Calculated properties

At the r2SCAN+rVV10 on rescaled r2SCAN geometries level, Br trapped at a vacancy of N in TaN (tantalum nitride) [No. 189] (bromine with 5 Ta and 6 N in its coordination shell) (remark: not checked against measurements; the small cell strains the interstitial, raising its energy) shows an interstitial Br–vacancy binding energy without zero-point correction (positive = attractive) of 3.62 eV and an energy released when the vacancy captures an interstitial Br atom (positive if exothermic, with r²SCAN zero-point correction) of 3.62 eV.
According to HISS, the aluminum–fluorine complex (Al_Si–Fᵢ) in 4H-SiC [No. 186] (Si_h site, net magnetic moment 0 μB at q = 0 and 1 μB at q = -1, not the lowest-energy form but a metastable one at q = 0) (remark: one charge is never the lowest (negative U); the carrier changes its orbital on the way; one vibration describes it poorly; from an extrapolated curve; such barriers missed their lab check, and real ones can be far lower) has a classical barrier to electron trapping by the defect in charge state 0, from configuration-coordinate curves of 1.27 eV.
According to RPBE//r2SCAN+rVV10, the etch step (*O)3SiCl + Cl2(g) → (*O)2SiCl2 + *OCl (Cl2 breaking the Si-O back bond) on α-cristobalite SiO2(101) with 4.9 Cl per nm² (1.63 nm² cell) (remark: r2SCAN+rVV10 missed its lab check on barriers; a lower path may exist) has an E_act (adsorbed reactants → TS) of 3.18 eV, a barrier height relative to the separated reactants of 3.43 eV, an Ea (reverse) of 0.31 eV and an overall activation energy (maximum energy increase from any state to any subsequent state) of 3.43 eV.
At the transition-state theory on HSE06-D3(BJ)//r2SCAN+rVV10 level, the reaction O-H* + Si2Cl6 → O-Si(SiCl3)Cl2* + HCl (first ligand exchange; SiCl3 = trichlorosilyl) on hydroxylated rutile SnO₂(110) (4.7 terminal OH nm⁻², 4.7 bridging OH nm⁻²) (in-plane supercell area 1.29 nm²) (remark: r2SCAN+rVV10 missed its lab check on barriers; a barrierless path may exist; sensitive to the slab's thickness) shows a log rate (base 10, s⁻¹ per free site) with the gas at 1 Torr as the initial state, at 100 °C of 2.6, a log rate (base 10, s⁻¹ per free site) with the gas at 1 Torr as the initial state, at 200 °C of 1.9, a log rate (base 10, s⁻¹ per free site) with the gas at 1 Torr as the initial state, at 300 °C of 1.5, a log rate (base 10, s⁻¹ per free site) with the gas at 1 Torr as the initial state, at 400 °C of 1.2, a base-10 logarithm of the rate constant (s⁻¹) at 100 °C, with the adsorbed state as the initial state of 7.2 and a base-10 logarithm of the rate constant (s⁻¹) at 200 °C, with the adsorbed state as the initial state of 8.2.
At the RPBE//rev-vdW-DF2 level, the reaction Mo(PhMe)2* → Mo(cyclo[C(CH2)CHCHCHCHCH])(PhMe)* + H* on Mo(110) precovered with 9.1 H per nm² (slab cell with a surface area of 1.75 nm²) (remark: any barrier to entering the layer is left out) shows a TS energy vs. gas-phase reactant of 0.77 eV.
At the DFT-HSE06 level, O_i close to the Si(001)–HfO₂ boundary (0.6 Å into the Si from interface 2, the lower (001) face of Si against HfO2, bonded to 2 Si at charge 0, bonded to 1 Hf + 1 Si at charge -2) (remark: one site in one model; its rebonding leaves an atom further out short of a bond; the defect moves or rebonds away from this site; its depth differs with its charge; this method missed its lab check) shows an A_iso(29Si) of the atom with the highest spin population, q = -1 of -249.0 MHz.
At the DFT-HSE06 level, the oxygen vacancy with an added nitrogen atom near the interface of Al₂O₃ deposited on cation-terminated In₀.₅Ga₀.₅As(001) (distance into In₀.₅Ga₀.₅As from interface 1: 0.1 Å (upper cation-terminated (001) face of In₀.₅Ga₀.₅As, Al₂O₃ overlayer)) (remark: one site in one model) shows a total spin magnetic moment (q = +1) of 0.00 Bohr magnetons, a N–Ga bond length, the shortest bond of the N atom, in charge state +1 of 1.831 Å and an IAO partial charge on N (charge state +1) of -0.88 e.
According to DFT-PBEsol, Ca+Sn co-substituted GaN in the zinc blende structure (cation site fractions: Ca 4.17%, Sn 4.17%) (zero external stress, random alloy modelled by one Ga₄₄Ca₂Sn₂N₄₈ SQS) (remark: not checked against measurements) has a cell length a of 4.546 Å.
At the ωB97M-V//ωB97X-D3(BJ) level, the product complex of the gas-phase ligand exchange Ir(acac)(cod) + AlCl3 → Ir(cod)Cl + Al(acac)Cl2 (singlet; acac: acetylacetonate, cod: 1,5-cyclooctadiene) (remark: not checked against measurements) shows a H − H(separated reactants) at 298 K of -185.1 kJ mol⁻¹.
At the DFT-r2SCAN level, interstitial argon in Pd [No. 225] (secondary low-energy Ar kick-out site at Pd, 13-fold Pd coordination, off-site Pd relaxation, 0.06 Å from nearest ideal Pd site) (remark: run without spin, though r2SCAN would give the crystal moments) shows a d_min(Ar-Pd) of 2.88 Å.
At the BEEF-vdW on rev-vdW-DF2 geometries level, an ordered monolayer of the amine C4H11N (R-NH2 → RNH2*, R = butyl) on clean tetragonal W₂N(001) with the β-Mo₂N structure (3.64 molecules per square nanometre, with 2 in the computational cell) (remark: not checked against measurements) shows a substrate work function before coating of 4.18 eV.
According to PBEsol on r2SCAN geometries, Rh migration by the vacancy mechanism in ZrN [Fm-3m] (on Zr's site, paired with a vacancy of Zr) (remark: the same calculation in r2SCAN missed its lab check) has an activation energy of diffusion at a fixed vacancy concentration of 2.63 eV.
According to RPBE//r2SCAN+rVV10, the reaction H2S(g) → SH* + H* (dissociative adsorption; SH goes to the Ga atom and H to the P atom) at the two atoms of one dimer (bare Ga and bare P) on clean GaP(001)-2×4 with mixed dimers (2.36 nm² cell) (remark: r2SCAN+rVV10 missed its lab check on barriers) has an E_act (adsorbed reactants → TS) of 0.33 eV, an ETS relative to the separated reactants of 0.14 eV and an Ea (reverse) of 0.96 eV.
At the rev-vdW-DF2 level, splitting of Hf(CH₃O)* into Hf* and CH₃O* on Si-terminated HfSi(210), indexed with b < c < a (remark: the saddle has no imaginary mode on a rigid slab) shows a breaking Hf-O bond distance at the TS of 4.10 Å, a Bader charge on the adsorbate in the transition state (net) of -0.05 e and a ZPE(TS) − ZPE(reactant state) of -0.01 eV.
According to DD-PBE0 on HSE06 geometries, the tin–oxygen complex (Sn_In–Oᵢ) in bixbyite In₂O₃ [No. 206] (charge 0, spin 1/2, on the In site with 6 O at a mean 2.19 Å, about C1 symmetry, nucleus: In with 6 O at 2.13 to 2.31 Å, 3.17 Å from the atom with the most spin) (remark: this charge is never the stable one) has a CQ(¹¹⁵In) of 201 MHz and a Voronoi spin population of the atom of -0.003 electrons.
At the ωB97X-D3(BJ) level, the reactant complex of the gas-phase oxidative addition Ru(PhEt) + HBr → RuH(PhEt)Br (triplet; PhEt: ethylbenzene) shows a distance between the Br and H atoms whose bond is broken in the reaction of 1.43 Å, a Mayer bond order of the Br–H bond broken in the reaction of 0.94, a distance between the Ru and Br atoms that become bonded in the reaction of 2.54 Å, a Mayer bond index of the Ru-Br bond that the reaction creates of 0.44, a distance between the Ru and H atoms that become bonded in the reaction of 3.30 Å and a Mayer bond index of the Ru-H bond that the reaction creates of 0.00.